First-principles data

Within r2SCAN+rVV10, a short-circuited SrRuO₃/PbTiO₃/SrRuO₃ (001) capacitor with a tetragonal P4mm film and RuO₂-terminated electrodes (17 cation planes thick, ending in PbO, cubic perovskite SrRuO3 strained to fit the film, abrupt single-domain model, with Sr in place of all the outermost cations at its top interface, polarized toward the top interface, planes counted from the interface that the polarization points away from) (remark: not checked against measurements) is found to have a density of states at the Fermi level in cation plane 13 of 0.00024 per eV per cation, a density of states at the Fermi level in cation plane 14 of 0.032 per eV per cation, a density of states at the Fermi level in cation plane 15 of 0.0021 per eV per cation, a density of states at the Fermi level in cation plane 16 of 0.051 per eV per cation and a density of states at the Fermi level in cation plane 17 of 0.062 per eV per cation.
a short-circuited CoAl/PbTiO₃/CoAl (001) heterostructure with Co-terminated CoAl and with PbTiO₃ in the tetragonal P4mm phase (17 cation layers, PbO-terminated, CsCl-type CoAl strained to match the film, abrupt interfaces, single domain, layers numbered from the interface the polarization points away from) was studied in r2SCAN+rVV10 (remark: not checked against measurements), where its density of states at the Fermi level in cation plane 13 equals 0.0016 per eV per cation, its density of states at the Fermi level in cation plane 14 equals 0.071 per eV per cation, its density of states at the Fermi level in cation plane 15 equals 0.035 per eV per cation, its density of states at the Fermi level in cation plane 16 equals 0.44 per eV per cation and its density of states at the Fermi level in cation plane 17 equals 0.56 per eV per cation.
Within r2SCAN+rVV10, a polar tetragonal (P4mm) BaTiO₃(001) slab between the (001) faces of two short-circuited silver electrodes (17 cation planes thick, ending in BaO, fcc Ag strained to fit the film, abrupt single-domain model, planes counted from the interface that the polarization points away from) (remark: not checked against measurements) is found to have a density of states at the Fermi level in cation plane 13 of 1.9e-06 per eV per cation, a density of states at the Fermi level in cation plane 14 of 0.00036 per eV per cation, a density of states at the Fermi level in cation plane 15 of 8.1e-05 per eV per cation, a density of states at the Fermi level in cation plane 16 of 0.0068 per eV per cation and a density of states at the Fermi level in cation plane 17 of 0.011 per eV per cation.
Within r2SCAN+rVV10, a polar tetragonal (P4mm) BaTiO₃(001) slab between the (001) faces of two short-circuited palladium electrodes (16 cation planes thick, ending in TiO2 below and BaO above, fcc Pd strained to fit the film, abrupt single-domain model, polarized toward the top interface, reached by spontaneous reversal from the opposite polarity, planes counted from the interface that the polarization points away from) (remark: not checked against measurements) is found to have a density of states at the Fermi level in cation plane 13 of 0.00049 per eV per cation, a density of states at the Fermi level in cation plane 14 of 0.00012 per eV per cation, a density of states at the Fermi level in cation plane 15 of 0.011 per eV per cation and a density of states at the Fermi level in cation plane 16 of 0.018 per eV per cation.
Within r2SCAN+rVV10, a polar tetragonal (P4mm) PbTiO₃(001) slab between the (001) faces of two short-circuited vanadium electrodes (16 cation planes thick, ending in TiO2 below and PbO above, bcc V strained to fit the film, abrupt single-domain model, polarized toward the top interface, planes counted from the interface that the polarization points away from) (remark: not checked against measurements; the electrode is strained by up to 7.9%) is found to have a density of states at the Fermi level in cation plane 13 of 0.030 per eV per cation, a density of states at the Fermi level in cation plane 14 of 0.014 per eV per cation, a density of states at the Fermi level in cation plane 15 of 0.63 per eV per cation and a density of states at the Fermi level in cation plane 16 of 0.16 per eV per cation.
a short-circuited IrAl/BaTiO₃/IrAl (001) heterostructure with Ir-terminated IrAl and with BaTiO₃ in the tetragonal P4mm phase (17 cation layers, BaO-terminated, CsCl-type IrAl strained to match the film, abrupt interfaces, single domain, layers numbered from the interface the polarization points away from) was studied in r2SCAN+rVV10 (remark: not checked against measurements; the electrode is strained by up to 6.2%), where its density of states at the Fermi level in cation plane 13 equals 3.5e-06 per eV per cation, its density of states at the Fermi level in cation plane 14 equals 0.00078 per eV per cation, its density of states at the Fermi level in cation plane 15 equals 0.00020 per eV per cation, its density of states at the Fermi level in cation plane 16 equals 0.014 per eV per cation and its density of states at the Fermi level in cation plane 17 equals 0.019 per eV per cation.
a short-circuited SrRuO₃/BaTiO₃/SrRuO₃ (001) capacitor with a tetragonal P4mm film and RuO₂-terminated electrodes (17 cation planes thick, ending in BaO, cubic perovskite SrRuO3 strained to fit the film, abrupt single-domain model, with Sr in place of all the outermost cations at its top interface, polarized toward the top interface, planes counted from the interface that the polarization points away from) was studied in r2SCAN+rVV10 (remark: not checked against measurements), where its density of states at the Fermi level in cation plane 13 equals 2.7e-05 per eV per cation, its density of states at the Fermi level in cation plane 14 equals 0.0040 per eV per cation, its density of states at the Fermi level in cation plane 15 equals 0.0011 per eV per cation, its density of states at the Fermi level in cation plane 16 equals 0.057 per eV per cation and its density of states at the Fermi level in cation plane 17 equals 0.044 per eV per cation.
a polar tetragonal (P4mm) PbTiO₃(001) slab between the (001) faces of two short-circuited iridium electrodes (17 cation planes thick, ending in PbO, fcc Ir strained to fit the film, abrupt single-domain model, planes counted from the interface that the polarization points away from) was studied in r2SCAN+rVV10 (remark: not checked against measurements), where its density of states at the Fermi level in cation plane 13 equals 8.4e-05 per eV per cation, its density of states at the Fermi level in cation plane 14 equals 0.00083 per eV per cation, its density of states at the Fermi level in cation plane 15 equals 0.0022 per eV per cation, its density of states at the Fermi level in cation plane 16 equals 0.014 per eV per cation and its density of states at the Fermi level in cation plane 17 equals 0.082 per eV per cation.
Within r2SCAN+rVV10, a shorted capacitor of tetragonal (P4mm) BaTiO3 (001) between Ru-ended RuAl(001) electrodes (16 cation planes thick, ending in TiO2 below and BaO above, CsCl-type RuAl strained to fit the film, abrupt single-domain model, polarized toward the top interface, planes counted from the interface that the polarization points away from) (remark: not checked against measurements; the electrode is strained by up to 5.9%) is found to have a density of states at the Fermi level in cation plane 13 of 0.025 per eV per cation, a density of states at the Fermi level in cation plane 14 of 0.0023 per eV per cation, a density of states at the Fermi level in cation plane 15 of 0.21 per eV per cation and a density of states at the Fermi level in cation plane 16 of 0.072 per eV per cation.
a polar tetragonal (P4mm) PbTiO₃(001) slab between the (001) faces of two short-circuited platinum electrodes (17 cation planes thick, ending in PbO, fcc Pt strained to fit the film, single domain, with Ba in place of all the outermost cations at its top interface, polarized toward the top interface, planes counted from the interface that the polarization points away from) was studied in r2SCAN+rVV10 (remark: not checked against measurements), where its density of states at the Fermi level in cation plane 13 equals 1.7e-05 per eV per cation, its density of states at the Fermi level in cation plane 14 equals 0.00076 per eV per cation, its density of states at the Fermi level in cation plane 15 equals 0.00033 per eV per cation, its density of states at the Fermi level in cation plane 16 equals 0.0070 per eV per cation and its density of states at the Fermi level in cation plane 17 equals 0.018 per eV per cation.